According to hybrid DFT (HSE06), monoclinic HfAg2BaSe2S2 (space group #5) (remark: doubtful: it includes the strain energy of another functional's geometry) has a mixing enthalpy with respect to I222 BaAg2HfSe4 and I222 BaAg2HfS4 of 3.190 meV atom⁻¹.